First-principles data

Crystal, Symmetry, Case, Theory, Remark, Result
Cd₄ZnS₅, -, "(010)-oriented film, slab thickness ca. 10 Å, Miller indices {110} in the underlying cubic lattice, Te substitution at the outermost S positions", HSEsol, -, computed band gap 1.58 eV
Sn2GeSiO8, Imm2, "(010) surface, 9.7 Å film", rigid-ion Morse (force field), -, γ_surf 1.68 J m⁻²
NiCu5, P-3m1, -, HSE12s, -, electronic density of states near the Fermi level (within about 0.2 eV) 0.215 states/eV per atom; spin polarization ratio near the Fermi energy -1.40 %; largest on-site spin moment 1.237 μ_B
Sr₄SbBr₅, C2/m, "(010) facet, 9.2 Å thick layer", BEEF-vdW, -, valence band maximum below the vacuum level 4.03 eV
MgZnIn₄O₈, R3m, -, DFT (LDA), doubtful: it includes the strain energy of another functional's geometry, ΔHf -2.04 eV/atom
MgSO₄, I4₁/amd, "(110) facet, 11.6 Å thick layer", DFT (r2SCAN), -, electron affinity 2.25 eV
Ba₂SiSe₃S₂, Cm, -, hybrid DFT (HSE06), -, computed band gap 1.95 eV
V₂IrTe₆, C2/m, "(110) facet, 7.7 Å thick layer", hybrid DFT (HSE06), -, computed band gap 0.00 eV
RuIr₃, P6₃/mmc, "substitutional nickel impurity at the iridium site (Ni_Ir), substitution level 1/18", DFT (PBEsol), -, substitutional energy 0.14 eV
In₇P₂As₂Sb₃, Cm, -, DFT (r2SCAN), -, a-axis lattice constant 7.646 Å; cell parameter along the b axis 4.411 Å; length of lattice vector c 25.46 Å
W₄Mo₃, C2/m, "neutral tungsten monovacancy (V_W) (site 2 of 2), Mo-rich environment, 28 atoms per supercell", r2SCAN+D3(BJ)+SOC, doubtful: it includes the strain energy of another functional's geometry, formation enthalpy 3.92 eV
YScSi, I4/mmm, -, DFT (r2SCAN), -, a-axis lattice constant 4.224 Å; length of lattice vector c 15.40 Å; crystallographic density Dx 3.913 g/cm³; average nearest-neighbor distance ⟨dNN⟩ 2.928 Å; minimum interatomic distance 2.886 Å